Computed values

crystal	space group	case	theory	result
CuBiSrS3	P21/m	-	DFT-r2SCAN	ω_max 289 cm⁻¹; highest Γ-point LO phonon wavenumber 286 cm⁻¹; first moment of the normalized phonon density of states 148 cm⁻¹; Debye characteristic temperature from the first moment of the phonon spectrum 285 K; largest gap in the vibrational density of states (VDOS) 0 cm⁻¹; zero-point vibrational energy (ZPVE) 27.6 meV per atom
InCuSiS4	I-4	for T = 300 K	DFT-r2SCAN	lattice contribution to the thermal conductivity along a within one grain of size 100 nm 2.9 W/(m·K); κL ∥ b (within one 100 nm grain) 2.9 W/(m·K); lattice thermal conductivity along the c axis within a single 100 nm grain 4.0 W/(m·K)
PdLi	P-6m2	-	DFT-r2SCAN	rms vibrational amplitude of lithium along a single axis at T = 298 K 0.125 Å; rms vibrational amplitude of palladium along a single axis at T = 298 K 0.087 Å
Si2BAs	I-42d	positive charge carriers (holes)	HSE06 + spin-orbit coupling	thermoelectric power (TEP) at 900 K with doping of 1e+18 per cubic centimetre 93 μV K⁻¹; thermoelectric power (TEP) at 900 K with doping of 1e+19 per cubic centimetre 403 μV K⁻¹; thermoelectric power (TEP) at 900 K with doping of 1e+20 per cubic centimetre 264 μV K⁻¹; thermoelectric power (TEP) at 900 K with doping of 1e+21 per cubic centimetre 109 μV K⁻¹